Computed values

Ag2CdSiTe4 (space group I-42m) / MACE-MPA-0+D3(BJ) (machine-learned potential) / K_0: 44 GPa
CdZn3STe3 (space group Pmm2), neutral S-on-Te antisite defect (next to 1 Cd and 3 Zn), 32 atoms per supercell, pure elements as reference / SevenNet-0 (machine-learned potential) / formation energy E_f: -0.37 eV
Ti5NbIr6 (space group Immm), (010) surface, 10.5 Å film / DFT-PBEsol / E_surf: 3.20 J/m²
silver astatide (space group F-43m) / DFT-PBEsol / cell volume per atom: 36.6 A^3/atom
rutile vanadium dioxide / DFT-HSE06 / maximum local spin moment: 0.889 Bohr magnetons
Ti2Mn3Si (space group P63/mmc) / DFT-PBEsol (remark: without LO-TO splitting) / ω_max(Γ): 474 cm-1
TiV2Ir (space group Ama2), (110) surface, 7.8 Å film / DFT-r2SCAN / average nearest-neighbor distance: 2.431 Å / film thickness measured between the outermost atomic centers: 6.948 Å / shortest interatomic distance d_min: 2.332 Å
Li2HCl (space group R-3m), (11-20) surface, 15.0 Å film / DFT-r2SCAN / electron affinity: 1.42 eV
YPt3Ni2 (space group P6/mmm) / N12 / DOS within ~0.4 eV of E_F: 0.884 states/eV per atom
Zr5Rh4Cu (space group P4/mmm), (110)-oriented surface, 7.0 Å thick film / HISS (remark: doubtful: it includes the strain energy of another functional's geometry) / E_surf: 1.52 J/m²
AcAuAsH (space group P3m1), Ni on the Au site, on 1 of 8 sublattice sites / PET-OMat-S (machine-learned potential) / substitutional energy: -0.29 eV
Hf2Co2Au (space group P4/mbm), (100)-oriented surface, 3.5 Å thick film / HSE03 / computed energy gap: 0.00 eV
BaSrPdGa (space group R3m), (11-20) surface, 6.7 Å film / DFT-HSE06 / E_vac − E_F: 2.62 eV
LaAu2Ge2 (space group P4/nmm), neutral O interstitial defect, 40 atoms per supercell, pure elements as reference / DFT-HSE06 (remark: doubtful: it includes the strain energy of another functional's geometry) / formation energy E_f: -1.76 eV
Au6CuInSn8 (space group P-3m1), neutral Au vacancy (next to 1 Au and 6 Sn), 48-atom cell / DFT-r2SCAN / average outward breathing displacement of the defect's nearest neighbours: -0.279 Å / displacement d_max of the most displaced host atom: 0.437 Å
Ti2TaMoPt4Al8 (space group Fmm2) / vdW-DF3-opt1 / DOS within ~0.4 eV of E_F: 0.719 states/eV per atom
ZnSiO3 (space group Pnma) / DFT-PBEsol / formation energy from the elements: -2.18 eV atom⁻¹; vs observed: ZnSiO3 (phase not stated): formation enthalpy -2.616 eV/atom
RuCoGaGe (space group F-43m) / DFT-PBEsol (remark: without LO-TO splitting) / ω_max(Γ): 218 cm-1
Mg3Ir2Cu (space group Cmmm) / DFT-PBEsol / formation energy from the elements: -0.22 eV atom⁻¹
hafnium germanate (space group P2_12_12), (010)-oriented surface, 10.0 Å thick film / DFT-PBEsol / valence band maximum below the vacuum level: 6.48 eV
silver(I) chloride (space group R3m), Br on the Cl site (site 2 of 3), on 1 of 12 sublattice sites / DFT-r2SCAN / computed max. energy gap near E_F: 1.637 eV / computed E_gap (HOMO-LUMO): 1.637 eV; vs observed: undoped AgCl (face-centred cubic, Fm-3m): band gap 3.3 eV
Ti4Pt3 (space group R-3), neutral Ti vacancy defect (site 2 of 3), 28-atom simulation cell / DFT-r2SCAN / average outward breathing displacement of the defect's nearest neighbours: -0.038 Å / displacement d_max of the most displaced host atom: 0.187 Å
MgHfNiCu (space group F-43m) / DFT-r2SCAN / formation energy from the elements: -0.23 eV atom⁻¹
MoPt3 (space group P6_3/mmc) / LDA (VWN) / DOS within ~0.4 eV of E_F: 0.827 states/eV per atom